Q: What does r²SCAN+rVV10 give for the band of the antisymmetric Si-O stretch of O bonded to two Si (one mode per cell) at the reacting site before the step Si-O-H* + HfCl4 → Si-O-HfCl3* + HCl (earlier: SiCl4 binds at O-H and loses Cl as HCl, then H2O replaces the grafted group's Cl with OH, releasing HCl (three times)) on α-cristobalite SiO2(101) with a single-silanol density of 4.9 nm⁻² (simulation cell of 1.6 nm²) (remark: not checked against measurements)?
A: The infrared intensity (per cell, field normal to the surface) is 320 km/mol.

Q: What does r²SCAN+rVV10 give for the band of the Al-C stretch of CH3 bonded to Al and Ru (mixed with the symmetric Ru-O stretch of O bonded to Al and three Ru; Al-C stretch of CH3 bonded to Al; the lower in wavenumber of 2 such; one mode per cell) at the reacting site after the step AlMe3 → AlMe2* + Me* on Ru(0001) with hcp-site O at one-quarter-monolayer coverage in a (2×2) arrangement (simulation cell of 1.0 nm²) (remark: not checked against measurements; the product may have lower forms)?
A: The infrared intensity (per cell, field normal to the surface) is 7.0 km/mol.

Q: What does PBEsol give for the band of the symmetric C-H stretch of CH3 bonded to N (one mode per cell) at the reacting site after the step SiMe3(NMe2) → SiMe3* + NMe2* on bare β-Si3N4(0001) (1.5 nm² cell) (remark: not checked against measurements; the product may have lower forms; rough, from few k-points)?
A: The infrared intensity (per cell, summed over both in-plane directions) is 5.1 km/mol.

Task: estimate the rev-vdW-DF2 result for the band of the O-H stretch of OH bonded to Hf and Si (2 modes per cell) at the reacting site after the step O-H* + HfCl4 → O-HfCl3* + HCl on Si(111) slab bearing a single chemisorbed OH on every top-layer atom (simulation cell of 1.2 nm²) (remark: not checked against measurements; an idealized termination; the product may have lower forms).
Answer: infrared intensity (per cell, field normal to the surface) 30 km/mol

Task: estimate the PBEsol result for the band of the Hf-O stretch of OH bonded to two Hf (mixed with the Hf-Cl stretch of Cl bonded to Hf; the lower in wavenumber of 2 such; one mode per cell) at the reacting site after the step O-HfCl3* + H2O → O-HfCl2(OH)* + HCl (earlier: HfCl4 binds at O-H and loses Cl as HCl) on amorphous HfO2 surface carrying 6.7 × 10¹⁴ OH/cm² (simulation cell of 1.2 nm²) (remark: not checked against measurements; one small patch, and a learned potential made the glass; the product may have lower forms; less sure, as it couples to atoms that were held; rough, from few k-points).
Answer: infrared intensity (per cell, summed over both in-plane directions) 27 km/mol

Task: estimate the PBEsol result for the band of the O-H stretch of hydrogen-bonded OH bonded to Ga and In (one mode per cell) at the reacting site after the step O-GaMe2* + H2O → O-GaMe(OH)* + CH4 (earlier: GaMe3 binds at O-H and loses Me as CH4) on amorphous InGaZnO4 with 6.9 OH per nm² (1.2 nm² cell) (remark: not checked against measurements; one small patch, and a learned potential made the glass; the product may have lower forms).
Answer: infrared intensity (per cell, field normal to the surface) 4.8 km/mol

Q: What does r²SCAN+rVV10 give for the band of the skeletal bend at N bonded to two C and Ge (mixed with the Ge-N stretch of N bonded to two C and Ge; motion of the slab's own bonds; one mode per cell) at the reacting site after the step SiMe3(NMe2) → SiMe3* + NMe2* on clean germanium (100) surface with p(2×2) dimer buckling (simulation cell of 1.3 nm²) (remark: not checked against measurements; the product may have lower forms)?
A: The infrared intensity (per cell, field normal to the surface) is 2.0 km/mol.

Q: What does PBEsol give for the band of the Mo-O stretch of O bonded to Mo (mixed with the bend of OH bonded to Si; one mode per cell) at the reacting site after the step O-H* + MoO2Cl2 → O-MoO2Cl* + HCl on 4H-SiC(0001) surface with each topmost Si atom terminated by one OH group (simulation cell of 1.0 nm²) (remark: not checked against measurements; an idealized termination; the product may have lower forms)?
A: The infrared intensity (per cell, field normal to the surface) is 110 km/mol.

Task: estimate the rev-vdW-DF2 result for the band of the rock of CH3 bonded to Ir (2 modes per cell) at the reacting site before the step Me* → CH2* + H* (earlier: Me is adsorbed alone) on pristine Ir(111) slab (simulation cell of 1.0 nm²) (remark: not checked against measurements).
Answer: infrared intensity (per cell, field normal to the surface) 0.0 km/mol

Q: What does PBEsol give for the band of the symmetric C-H stretch of CH3 bonded to three Mo (one mode per cell) at the reacting site after the step AlMe2(OiPr) → AlMe(OiPr)* + Me* on bare Mo(110) (1.1 nm² cell) (remark: not checked against measurements; the product may have lower forms)?
A: The infrared intensity (per cell, field normal to the surface) is 0.6 km/mol.